{"compound": "bilayer of GaSe-type GaInS2 (S-Ga-In-S from the bottom) on ZrS2 midway between AbC AccA and AbC BaaB stacking", "system": "sites lettered from the bottom, anions in capitals, strained to a common lattice", "method": "HSE06-D3(BJ) on r2SCAN+rVV10 geometries", "remark": "not checked against measurements; sensitive to the layer spacing, which this method didn't relax", "energy relative to AbC AccA stacking [meV per unit cell]": 25.07}
{"compound": "bilayer of GaSe-type Ga2SSe (Se-Ga-Ga-S from the bottom) on HfS2 with its upper layer shifted 5/12 of the cell's long diagonal from AbC CbbC stacking", "system": "sites lettered from the bottom, anions in capitals, strained to a common lattice, AbC AccA is at 1/3", "method": "r2SCAN+rVV10", "remark": "not checked against measurements", "energy relative to AbC AccA stacking [meV per unit cell]": 8.78, "interlayer spacing between the facing atomic planes [Å]": 3.233, "electrostatic potential step (vacuum above minus below) [mV]": -169.5}
{"compound": "bilayer of GaSe-type Ga2SSe (S-Ga-Ga-Se from the bottom) on SnS2 midway between AbC AccA and AbC BaaB stacking", "system": "sites lettered from the bottom, anions in capitals, strained to a common lattice", "method": "r2SCAN+rVV10", "remark": "not checked against measurements", "energy relative to AbC AccA stacking [meV per unit cell]": 15.85, "interlayer spacing between the facing atomic planes [Å]": 3.245, "electrostatic potential step (vacuum above minus below) [mV]": 237.7}